We ran optPBE-vdW on niobium on the ruthenium site (Nb_Ru) in TiSi2-type Al2Ru (1 in 8) (remark: doubtful: the moment doesn't fit the electron count, so bands are partly filled on this k-mesh) and found that its net spin moment of the cell is 1.73 μB and its largest spin moment on one atom is 0.565 μB.